First-principles data

Crystal	System	Theory	Remark	Result
TiBr4/SiH4 thermal ALD process for TiSi2 on Si-terminated TiSi2(111) (C54 phase)	doses: 10 Pa for 2 s then 100 Pa for 10 s, with 5 s purges	a mean-field microkinetic model on r2SCAN+rVV10//rev-vdW-DF2 (worse than guessing on published processes)	this model missed its lab check; some by-products' volatility is assumed; saturation is unsure, as dense layers rebuild the surface; self-limited growth	net Si growth per cycle (300 °C) 1.7 atoms/nm²; net Ti growth per cycle (300 °C) 0.85 atoms/nm²; net Si growth per cycle (400 °C) 4.3 atoms/nm²; net Ti growth per cycle (400 °C) 2.1 atoms/nm²
thermal ALD, film: WSi2, starting surface: tetragonal WSi2(112), Si-terminated, pulse sequence: WBr5, SiH4	doses: 10 Pa for 2 s then 100 Pa for 10 s, with 5 s purges	a mean-field microkinetic model on rev-vdW-DF2 (worse than guessing on published processes)	this model missed its lab check; growth from the precursor alone may be false; some by-products' volatility is assumed; whether it grows is reversed if a metal atom can join or leave the film with one halogen; saturation is unsure, as dense layers rebuild the surface; by-products leave only because the model's crowding weakens their binding; self-limited growth; the amount may depend on the film's assumed reach	net Si growth per cycle (300 °C) 7.6 atoms/nm²; net W growth per cycle (300 °C) 3.8 atoms/nm²; net Si growth per cycle (400 °C) 10 atoms/nm²; net W growth per cycle (400 °C) 5.1 atoms/nm²